Crystal; Space group; Case; Functional; Remark; Result
a-Ga-Zn-O (cation ratio Ga:Zn = 1:5); -; "Zn atom (bonded to 4 O; 3.76 Å from the defect) at interstitial H (charge -1; as H on metal; nearest metals Zn at 1.6 Å, Zn at 1.7 Å, Zn at 2.8 Å, Zn at 3.1 Å and Zn at 3.2 Å)"; DFT (r2SCAN); "such values missed their lab check; a learned potential made the glass; usually not the lowest form at this charge; includes a lasting rearrangement of the glass"; "⁶⁷Zn quadrupole coupling constant (C_Q) 45.3 MHz; electric-field-gradient (EFG) asymmetry η 0.46"
amorphous In-Ga-Zn oxide (In:Ga:Zn = 3:1:2); -; "O atom (neighbours Ga at 1.88 Å (which has 4 O), In at 2.08 Å (5 O), Zn at 2.16 Å (4 O), In at 2.28 Å (6 O); 2.06 Å from the defect) at an O vacancy (charge +2; the missing O was bonded to 1 In, 1 Ga and 1 Zn; nearest metals Zn at 1.8 Å, Ga at 2.0 Å, In at 2.6 Å, In at 3.3 Å and In at 3.4 Å)"; r2SCAN ΔSCF; "not checked against measurements; a learned potential made the glass; the structure isn't a minimum in HSE06; without the cell's charged background, about 0.2 eV higher per unit of positive charge"; O 1s binding energy relative to the average for oxygen in the defect-free film 0.54 eV
wolfram; Im-3m; [010]-oriented step edge on the (100) face, unreconstructed monolayer-high step modeled by a (501) vicinal slab with 7.9 Å terraces, at the W site having 9 neighbors within a radius of 3.28 Å; DFT (PBEsol); -; "outward relaxation perpendicular to the vicinal surface relative to the bulk-terminated position -0.18 Å; mean bond strain with respect to the bulk crystal -2.1 %; occupied d-band center relative to the Fermi level -2.11 eV"
polar o-phase (Pca21) ZrO2 (001) film with 6 layers of metal ions and vacuum on both sides; -; polarization axis c, 1×2 in-plane supercell with 2 H⁺ bound to the negatively poled face and 2 OH⁻ to the positively poled face, 1 Sn replacing Zr per 53 Å² in the latter's outermost cation layer; r2SCAN on r2SCAN+rVV10 geometries; "not checked against measurements; sensitive to the arrangement of H"; vacuum-level offset of the doped film minus that of the undoped film (positively polarized surface relative to negatively polarized surface) 0.01 eV